Compound  Space group  Theory  Result
CrNi6Al  P4/mmm  r²SCAN  minimum Cr–Ni interatomic distance 2.48 Å; nearest-neighbour Ni–Ni distance 2.48 Å; minimum Ni–Al interatomic distance 2.49 Å
ZnAuTe2  I-42d  r²SCAN+rVV10  minimum Zn–Te interatomic distance 2.62 Å; minimum Au–Te interatomic distance 2.68 Å
Mg3W2Al18  Fd-3m  r²SCAN  minimum W–Al interatomic distance 2.59 Å; nearest-neighbour Al–Al distance 2.69 Å; minimum Mg–Al interatomic distance 3.11 Å; nearest-neighbour Mg–Mg distance 3.16 Å
YScAu  Pnma  r²SCAN  minimum Sc–Au interatomic distance 2.72 Å; minimum Y–Au interatomic distance 2.92 Å
FeInGaO4  Imma  r²SCAN+U  minimum Ga–O interatomic distance 1.88 Å; minimum Fe–O interatomic distance 2.15 Å; minimum In–O interatomic distance 2.16 Å
Cs3CeAc2Te6  C2/m  r²SCAN+rVV10  minimum Ce–Te interatomic distance 3.24 Å; minimum Ac–Te interatomic distance 3.34 Å; minimum Cs–Te interatomic distance 3.81 Å
AgCd2WO6  C2/m  r²SCAN  minimum W–O interatomic distance 1.87 Å; minimum Cd–O interatomic distance 2.12 Å; minimum Ag–O interatomic distance 2.14 Å
La4CoPt  C2/c  r²SCAN  minimum La–Co interatomic distance 2.42 Å; minimum La–Pt interatomic distance 3.03 Å